Calculated properties

DFT-r2SCAN run on fluorite calcium fluoride, Nb substitutional on Ca, doped with 12.5% niobium finished: calculated widest gap near the Fermi level = 6.296 eV; vs lab value: undoped CaF2 (fluorite, Fm-3m): band gap 12.11 eV (298 K)